First-principles data

According to r2SCAN on HSE06 geometries, the scandium-vacancy pair (Sc_Al–Vac_N) in 2H-AlN (charge +2, spin 1/2, about Cs symmetry, nucleus: Al with 3 N at 1.82 to 1.84 Å, 3.43 Å from the atom with the most spin) (remark: the isotropic part lacks core polarization) has an isotropic ²⁷Al hyperfine coupling a of -6.48 MHz and an axial ²⁷Al hyperfine coupling b (A∥ = a + 2b) of 1.69 MHz.
At the PBEsol on HSE06 geometries level, Cl on O's site next to interstitial O in alpha-Al2O3 [R-3c] (charge 0, spin 1/2, about C1 symmetry, nucleus: Al with 4 O at 1.77 to 1.85 Å and 1 Cl at 2.28 Å, 2.93 Å from the atom with the most spin) (remark: this charge is never the stable one; the isotropic part lacks core polarization) shows an isotropic ²⁷Al hyperfine coupling a of -14.4 MHz and an axial ²⁷Al hyperfine coupling b (A∥ = a + 2b) of 0.93 MHz.